DFT results

crystal, symmetry, functional, density [g/cm³]
H4InO4Tl, #5, GGA-PBEsol, 5.55